Calculated properties

According to PBE, CuCaSr in P63mc, #186 has an energy of formation of 0.07 eV per atom.

According to PBE, argentous oxide (Ag2O) in P3121, #152 has an energy of formation of 0.01 eV per atom. As measured, Ag2O (cubic, Pn-3m) has a formation enthalpy of -31 kJ/mol (298 K).

At the r2SCAN level, RuMn3 in Cmcm, #63 shows an energy of formation of -0.13 eV per atom.

According to r²SCAN+rVV10, GeC4F3 in P1, #1 has an energy of formation of -1.18 eV per atom.

At the r2SCAN level, TlLiO in R-3m, #166 shows an energy of formation of -1.30 eV per atom.

At the HSE06 level, CuNiTe2O6 in P21/m, #11 shows an energy of formation of -0.97 eV per atom.

According to r²SCANh, NaAgGa2O4 in I-4 has an energy of formation of -1.71 eV per atom.

At the r2SCAN level, PtFe2CaO6 in Pbca, #61 shows an energy of formation of -1.69 eV per atom.

According to r2SCAN, Mn3Sb2Te in Cmcm, #63 has an energy of formation of -0.28 eV per atom.

According to r2SCAN, RhCeCaAs2 in P63mc, #186 has an energy of formation of -1.24 eV per atom.

At the r²SCAN+rVV10 level, HgAgOBr in Pmma, #51 shows an energy of formation of -0.38 eV per atom.

According to r2SCAN, Nb3NaO6 in Immm, #71 has an energy of formation of -2.71 eV per atom.

At the r2SCAN level, PdLi2O2 in Immm, #71 shows an energy of formation of -1.50 eV per atom.

According to r2SCAN, ZrFe4N5 in R3m, #160 has an energy of formation of -0.46 eV per atom.

According to r2SCAN, LiCuCoF6 in P42nm has an energy of formation of -2.29 eV per atom.

At the r²SCAN+rVV10 level, CsPO3 in P21 shows an energy of formation of -2.48 eV per atom. In the lab, CsPO3 (phase not stated) shows a formation enthalpy of -296.7 kcal/mol (298 K).

According to r²SCAN+U, potassium trifluorochromate(II) (KCrF3) in P4/mmm, #123 has an energy of formation of -2.84 eV per atom.

At the PBE0 level, KTaF6 in R-3 shows an energy of formation of -3.40 eV per atom.

According to r²SCAN+rVV10, NbCsBr3 in P-6m2, #187 has an energy of formation of -1.40 eV per atom.

According to r²SCANh, AlCuPN3 in P21, #4 has an energy of formation of -0.75 eV per atom.

According to r²SCANh, Hf2PbBa3O9 in P-3c1, #165 (spin polarization neglected) has an energy of formation of -3.08 eV per atom.

At the r2SCAN level, ordered Ba0.25Ca0.75Se in P-6m2, #187 shows an energy of formation of -2.27 eV per atom.

According to r2SCAN, cuprous iodide (CuI) in P-3m1, #164 has an energy of formation of -0.20 eV per atom. When CuI (F-43m) is measured, the formation enthalpy is -67.8 kJ/mol (298.15 K).

According to r2SCAN, In3Yb2Li in P-6m2, #187 has an energy of formation of -0.44 eV per atom.